| crystal | symmetry | system | theory | remark | mean atomic volume [A^3/atom] |
|---|---|---|---|---|---|
| 3R-MoSSe | R3m | +1% strain applied along the [11$\bar{2}$0] axis | GFN1-xTB (tight binding) | - | 18.8 |
| In2GaAl2N5 | R3m | -2.4% biaxial strain in the (0001) plane | PET-OMAD-S+D3(BJ) (machine-learned potential) | - | 11.9 |
| SnTi3S8 | P-4 | - | BLYP | doubtful: it relaxed to a cell whose proportions differ from the given one's by over 8% | 31.9 |
| HfNbC2 | R-3m | - | DFT-r2SCAN | - | 11.8 |